1. tetragonal MgZn₂Zr₂ (P4/mbm, #127): DFT-r2SCAN elastic constant (C11) 147 GPa, elastic constant (C12) 53.5 GPa, elastic constant (C13) 86.6 GPa, elastic constant (C33) 123 GPa, elastic constant (C44) 87.8 GPa, elastic constant (C66) 64.3 GPa
2. triclinic C₂₂H₂₆N₄O₄ (P-1, #2): r2SCAN+rVV10 electrons per atom (filled shells, C 2p) 2.8, band centre from the valence band top (filled shells, C 2p) -4.65 eV, electrons per atom (filled shells, H 1s) 0.7, band centre from the valence band top (filled shells, H 1s) -5.43 eV, electrons per atom (filled shells, O 2p) 4.7, band centre from the valence band top (filled shells, O 2p) -3.41 eV
3. triclinic CuO₁₁P₄ (P-1, #2): r2SCAN shifted to the HSE06 gap refractive index at long wavelengths 1.56, electronic permittivity 2.44, refractive index at 589 nm 1.57, birefringence at long wavelengths 0.031, birefringence at 589 nm 0.035, Abbe number 82
4. orthorhombic CCaPRu₂ (Cmcm, #63): DFT-r2SCAN field gradient Vzz (Ca) 1.35 ×10²¹ V/m², field gradient's asymmetry (Ca) 0.01, quadrupole coupling size (Ca) 1.33 MHz, highest NQR line (Ca) 0.285 MHz, field gradient Vzz (Ru) -7.47 ×10²¹ V/m², field gradient's asymmetry (Ru) 0.89
5. ScTiSnC (P63mc): DFT-r2SCAN permittivity at 633 nm (ε1) 1.5, permittivity at 633 nm (ε2) 22
6. orthorhombic Al₃La₂Si (Pmm2, #25): DFT-r2SCAN width of hyperbolic range 0.00 eV, mean interband ε2 from 800 to 2500 nm 21
7. triclinic C₁₄H₁₁ClO₂ (P-1, #2): r2SCAN+rVV10 mean electron effective mass 8.00 m_e
8. monoclinic Ca₂CuO₆Tc (P2₁/c, #14): r2SCAN+U electrons per atom (filled shells, Cu 3d) 9.2, band centre from the valence band top (filled shells, Cu 3d) -4.16 eV, electrons per atom (filled shells, Tc 4d) 4.4, band centre from the valence band top (filled shells, Tc 4d) -5.71 eV, electrons per atom (filled shells, O 2p) 5.0, band centre from the valence band top (filled shells, O 2p) -3.76 eV
9. rhombohedral AcK₄La₃Se₈ (R-3m, #166): r2SCAN+rVV10 energy above hull 3 meV/atom, cohesive energy 4.71 eV/atom, density 4.59 g/cm³, formation energy with spin-orbit coupling -2.094 eV/atom
10. trigonal Cu₂PdTe₆ (P-31m, #162): r2SCAN+rVV10 mean Bader charge (Cu) 0.19 e, mean Bader charge (Pd) -0.18 e, mean Bader charge (Te) -0.03 e
11. orthorhombic GeLa₄OSn (Cmcm, #63): DFT-r2SCAN net magnetic moment 0.20 μB/atom
12. Rb2SrNiF6 (Fm-3m): r2SCAN+U field gradient Vzz (Rb) 0.00 ×10²¹ V/m², field gradient Vzz (Sr) 0.00 ×10²¹ V/m², field gradient Vzz (Ni) 0.00 ×10²¹ V/m², field gradient Vzz (F) 4.79 ×10²¹ V/m², field gradient's asymmetry (F) 0.00
13. cubic Al₂NNiTa₃ (Fd-3m, #227): DFT-r2SCAN states at the Fermi level per eV per atom of its element (Ta 5d) 0.60, states at the Fermi level per eV per atom of its element (Ni 3d) 0.63, states at the Fermi level per eV per atom of its element (Al 3p) 0.11, states at the Fermi level per eV per atom of its element (N 2p) 0.15
14. monoclinic Co₅Si (C2/m, #12): DFT-r2SCAN log moment slope with log volume 0.68, hydrostatic bulk modulus 211 GPa
15. Ba3SrTe2O9 (P-3m1): DFT-HSE06 calculated band gap 0.00 eV
16. tetragonal IrNiTi₄ (P4/mmm, #123): DFT-r2SCAN calculated band gap 0.00 eV
17. monoclinic Cs₃Tb₂Te₆Y (C2/m, #12): r2SCAN+rVV10 nearest neighbours (Y–Te) 3.10 Å, nearest neighbours (Tb–Te) 3.11 Å, nearest neighbours (Cs–Te) 3.77 Å
18. rhombohedral Cu₃ScSe₃ (R-3, #148): DFT-r2SCAN elastic constant (C11) 118 GPa, elastic constant (C12) 49.1 GPa, elastic constant (C13) 42.6 GPa, elastic constant (C33) 132 GPa, elastic constant (C44) 28.6 GPa, elastic constant (C14) 1.9 GPa
19. monoclinic AgCs₂Se₈U₃ (Cm, #8): r2SCAN+rVV10 calculated band gap with spin-orbit coupling 0.00 eV
20. triclinic CsSeTe₂ (P-1, #2): r2SCAN+rVV10 calculated band gap 0.36 eV
21. tetragonal MgPd₄Sn₃ (I4/mmm, #139): DFT-r2SCAN plasma frequency 6.10 eV, rms Fermi velocity 8.89 ×10⁵ m/s, resistivity times mean free path 12.2 ×10⁻¹⁶ Ω m², lowest plasma frequency 5.26 eV, highest plasma frequency 6.48 eV, resistivity times mean free path along best axis 10.9 ×10⁻¹⁶ Ω m²
22. monoclinic AsBa₆Bi₃ (P2₁/c, #14): r2SCAN+rVV10 electrons per atom (filled shells, As 4s) 1.8, band centre from the valence band top (filled shells, As 4s) -8.79 eV, electrons per atom (filled shells, As 4p) 5.0, band centre from the valence band top (filled shells, As 4p) -0.91 eV
23. tetragonal Ba₂Cu₂O₁₁Tb₂Ti₂ (P4/mmm, #123): DFT-HSE06 (remark: 4f levels left out) calculated least direct gap 3.37 eV
24. rhombohedral LiO₆RuSr₃ (R-3c, #167): DFT-r2SCAN largest spin moment within a sphere 1.57 μB, mean spin splitting in the top 1 eV of filled states 0.009 eV, mean spin splitting in the bottom 1 eV of empty states 0.006 eV, best other order less best altermagnet 8.1 meV per magnetic atom